DFT results

ordered Ta0.5Nb0.5MoSe4, 2D sheet
functional: DFT-r2SCAN
enthalpy of mixing from the two-dimensional end members NbMoSe4 and TaMoSe4 of the same structure type: -0.624 meV atom⁻¹